compound; symmetry; functional; result
monoclinic sodium lead plutonium sulfide Na2PbPuS4; P2/m, No. 10; r2SCAN shifted to the HSE06 gap; "refractive index at 589 nm (along b) 2.50; refractive index at 589 nm (at 30° from a) 2.50; refractive index at 589 nm (at 10° from c) 3.16"
orthorhombic intermetallic CaLa2Mg2; Cmcm, No. 63; DFT-r2SCAN; "electrons per atom (filled shells, La 5d) 2.8; band centre from the Fermi level (filled shells, La 5d) -0.94 eV; electrons per atom (filled shells, La 4f) 0.1; band centre from the Fermi level (filled shells, La 4f) -0.56 eV"